Crystal & Symmetry & Theory & Result \\
\hline
monoclinic Tl$_3$LiS$_2$ & No. 12 & r2SCAN+rVV10 & electrons per atom (filled shells, Tl 6s) 1.7; band centre from the valence band top (filled shells, Tl 6s) -4.43 eV; electrons per atom (filled shells, Tl 6p) 1.1; electrons per atom (filled shells, S 3p) 4.8; band centre from the valence band top (filled shells, S 3p) -1.83 eV \\
alpha-FeSO$_4$ & - & r2SCAN+U & electrons per atom (filled shells, Fe 3d) 6.2; band centre from the valence band top (filled shells, Fe 3d) -3.26 eV; electrons per atom (filled shells, S 3p) 1.2; band centre from the valence band top (filled shells, S 3p) -7.77 eV; electrons per atom (filled shells, O 2p) 5.0; band centre from the valence band top (filled shells, O 2p) -4.56 eV \\